First-principles data

The reaction Hf(NMe2)4 → Hf(NMe2)3* + NMe2* (Hf(NMe2)4 = tetrakis(dimethylamido)hafnium) at a full inhibitor layer of aniline (bound by aniline → C6H6N* + ½ H2; 3.9 per nm²) on bare Cu(100) (1.01 nm² cell) was studied in optB88-vdW//r2SCAN+rVV10 (remark: not checked against measurements; a higher saddle may lie on the way; a lower path may exist; an unconfirmed saddle; the inhibitors move aside, over an unknown barrier), where its TS energy relative to separated reactants equals 1.86 eV and its ΔE‡ (from the adsorbed state) equals 2.90 eV. Bis(ethylcyclopentadienyl)ruthenium adsorbed on a full inhibitor layer of (dimethylamino)dimethyl(octyl)silane (bound by SiMe2(nOct)(NMe2) + H* → SiC10H23* + C2H7N; 2.8 per nm²), less one molecule per cell, on a-SiO$_{2}$ with a surface OH coverage of 4.1 per nm² (1.45 nm² cell) was studied in optB88-vdW//r2SCAN+rVV10 (remark: not checked against measurements; a better pose may have been missed; one patch of a glass that a learned potential made; the reference layer relaxed to a lower form; the slab has a lower form), where its ΔE$_{ads}$ for the molecularly adsorbed state (negative = stable) equals -1.20 eV. Trimethylindium adsorbed on a full inhibitor layer of butanethiol (bound by BuSH → C4H9S* + ½ H2; 5.6 per nm²) on bare TiN(100) (1.78 nm² cell) was studied in optB88-vdW//r2SCAN+rVV10 (remark: not checked against measurements; its electronic state is in doubt; the reference layer relaxed to a lower form), where its ΔE$_{ads}$ for the molecularly adsorbed state (negative = stable) equals -0.49 eV. The reaction Hf(NMe2)4 → HfC8H24N4(H)* (in which the surface's O-H bond parts, with what it took from the surface in brackets; Hf(NMe2)4 = tetrakis(dimethylamido)hafnium) at a full inhibitor layer of butanoic acid (bound by nPrCOOH + OH* → C4H7O2* + H2O; 5.0 per nm²), less one molecule per cell, on a-HfO$_{2}$ with a surface OH coverage of 6.7 per nm² (1.19 nm² cell) was studied in ωB97M-V//r2SCAN+rVV10 (remark: not checked against measurements; a product has no bond to the surface, and might desorb; one patch of a glass that a learned potential made), where its ΔE$_{r}$ for forming the adsorbed products from the non-interacting reactants equals -0.20 eV. The reaction Hf(NMe2)4 → C8H23HfN4* + H* (by C-H scission; Hf(NMe2)4 = tetrakis(dimethylamido)hafnium) at a full inhibitor layer of (diethylamino)trimethylsilane (bound by SiMe3(NEt2) → SiC7H18N* + ½ H2; 1.9 per nm²), less one molecule per cell, on clean (0001) facet of Ru (1.57 nm² cell) was studied in rev-vdW-DF2//r2SCAN+rVV10 (remark: not checked against measurements; an unconfirmed saddle), where its TS energy relative to separated reactants equals -2.44 eV, its ΔE‡ (from the adsorbed state) equals 0.37 eV and its ΔE$_{TS}$ = E$_{TS}$(with inhibitor) − E$_{TS}$(without inhibitor), best site on each surface equals 0.40 eV. Within transition-state theory on rev-vdW-DF2//r2SCAN+rVV10, MoOF4 adsorbed on a full inhibitor layer of butanethiol (bound by BuSH → C4H9S* + ½ H2; 6.1 per nm²), less one molecule per cell, on bare W(110) (1.48 nm² cell, gas at 10 Pa) (remark: not checked against measurements; it binds more strongly between the inhibitors; the adsorbed precursor is ionized, so this holds only at about one per cell; the reference layer relaxed to a lower form; with estimated vibrations) is found to have a log10 θ$_{eq}$ of the intact molecule at 400 °C, neglecting reactions of -2.3. Within HSE06-D3(BJ)//r2SCAN+rVV10, the reaction O-H* + HfCl4 → O-HfCl3* + HCl at a full inhibitor layer of pyridine (bound by pyridine → C5H4N* + H*; 2.0 per nm²) on amorphous MoO3 with 4.1 OH per nm² (a model of molybdenum's native oxide) (1.46 nm² cell) (remark: not checked against measurements; a structure isn't fully relaxed; one patch of a glass that a learned potential made) is found to have a ΔE$_{r}$ for forming the adsorbed products from the non-interacting reactants of -1.01 eV. Methoxo(methyl)bis(methylcyclopentadienyl)hafnium adsorbed on amorphous InGaZnO4 with 6.9 OH per nm² (1.16 nm² cell) was studied in ωB97M-V//r2SCAN+rVV10 (remark: not checked against measurements; one patch of a glass that a learned potential made; the slab has a lower form), where its ΔE$_{ads}$ for the molecularly adsorbed state (negative = stable) equals -1.69 eV. Within transition-state theory on HSE06-D3(BJ)//r2SCAN+rVV10, the reaction C4H9O3P* + H* → C4H10 + O3P* at a full inhibitor layer of butylphosphonic acid (bound by BuPO3H2 → PC4H10O3* + H*; 2.8 per nm²) on wurtzite CoO(0001) with 5.7 bridging OH per nm² (a model of native cobalt oxide) (1.40 nm² cell) (remark: r2SCAN+rVV10 missed its lab check on layers' densities and losses; a product that is written as adsorbed lies loose; its electronic state is in doubt; other bonds change too; the loss may only thin the layer) is found to have a lg(r$_{net}$ / s⁻¹) per site, competing pathways excluded, T = 150 °C of -29.4, a lg(r$_{net}$ / s⁻¹) per site, competing pathways excluded, T = 250 °C of -20.2, a lg(r$_{net}$ / s⁻¹) per site, competing pathways excluded, T = 350 °C of -14.1 and a lg(r$_{net}$ / s⁻¹) per site, competing pathways excluded, T = 450 °C of -9.7. Within r2SCAN+rVV10, the reaction Ru(EtCp)* + H2 → RuH* + EtCpH on amorphous Ta2O5 with 4.7 OH per nm², carrying the product of O-H* + Ru(EtCp)(NC4H4) → O-Ru(EtCp)* + pyrrole (1.27 nm² cell) (remark: not checked against measurements; a lower path may exist; one patch of a glass that a learned potential made; the slab has a lower form) is found to have a ΔE‡ (from the adsorbed state) of 1.33 eV and a TS energy relative to separated reactants of 0.92 eV. The reaction C4H10O3P* + H2O → BuPO3H2 + OH* at a full inhibitor layer of butylphosphonic acid (bound by BuPO3H2 → PC4H10O3* + H*; 3.8 per nm²) on bare C54-TiSi2(001) (1.57 nm² cell, gas at 10 Pa) was studied in transition-state theory on r2SCAN+rVV10 (remark: this method missed its lab check on layers' densities and losses; includes a rearrangement of the surface; the saddle may be that of another motion; the slab has a lower form), where its Arrhenius activation energy E$_{a}$ with the adsorbed state as initial state, T = 250 °C equals 0.94 eV, its log10 A (s⁻¹), reaction from the adsorbed state, 250 °C equals 13.7 and its log10 of the rate constant from the adsorbed state in s⁻¹ at 250 °C equals 4.7. Within transition-state theory on rev-vdW-DF2//r2SCAN+rVV10, the reaction O-H* + HfCp(OMe)3 → O-Hf(OMe)3* + CpH (HfCp(OMe)3 = (cyclopentadienyl)trimethoxohafnium) on non-crystalline RuO$_{2}$ skin on Ru(0001) carrying 3.8 OH groups per nm² (native oxide of ruthenium, modelled) (1.57 nm² cell, gas at 10 Pa) (remark: this method missed its lab check on sticking probabilities; includes a change of the surface's moments; includes a rearrangement of the surface; its electronic state is in doubt; one patch of a glass that a learned potential made; with estimated vibrations) is found to have a log10 of the rate constant from the adsorbed state in s⁻¹ at 250 °C of 0.2.